First-principles data

[HSE06] baddeleyite (ZrO2), carbon–lanthanum defect pair (C_O–La_Zr), charge 0, spin 1/2, on the O site with 4 Zr at a mean 2.21 Å, about C1 symmetry, nucleus: Zr with 6 O at 2.03 to 2.22 Å and 1 C at 2.54 Å, 2.54 Å from the atom with the most spin: net f spin on the atom (in its PAW sphere) = 0.001 electrons